Calculated properties

Calculations on the point defect V_Cu[0] (site 2 of 2) in Cu2AgMg (I-4m2) (32 atoms per supercell) with r2SCAN yield an average nearest-neighbor outward relaxation at the defect site of 0.000 angstrom and a largest host-atom relaxation distance of 0.108 angstrom. With MACE-MPA-0 (machine-learned potential), we obtain for the point defect Se_O (site 2 of 3) in Sc2Ba2O5 (Pbam) (1-in-20 replacement) a substitution energy of 4.2 eV. Calculations on the Pd3Ge (010) surface (Pnma) (film thickness 3.9 Å) with SG4 (remark: doubtful: it includes the strain energy of another functional's geometry) yield a surface energy γ of 1.8 J m-2. With rVV10, we obtain for the point defect Pd_i[0] in PdHF6 (C2/m) (32 atoms per supercell) a N(E) within ~0.4 eV of E_F of 0.470 states/eV per atom. With r2SCAN, we obtain for the point defect In_Mg (10-fold site) in SnPtMg4 (R-3m) (3.57% In substitution) an a-axis length of 4.608 angstrom, a c lattice constant of 22.50 angstrom, an avg. dopant–NN distance (10 neighbors) of 3.031 angstrom and a relative variation of the volume per atom of 0.082 %. Calculations on the point defect Co_Rh in Rh (Fm-3m) (1-in-27 replacement) with r2SCAN yield a N(E) within ~0.4 eV of E_F of 1.336 states/eV per atom, a spin polarization near the Fermi level of 4.76 %, a total spin moment per cell of 3.581 Bohr magnetons and a largest atomic spin magnetic moment of 2.204 Bohr magnetons. Calculations on a neutral Mn-on-Al antisite (next to 9 Al and 2 Co) in MnCoAl12 (Amm2) (42-atom cell, from the pure elements) with PBEsol yield an E_f of 0.1 eV. With r2SCAN, we obtain for Ge2SbTeSe2 (Pm) a N(E) within ~0.4 eV of E_F of 0.205 states/eV per atom.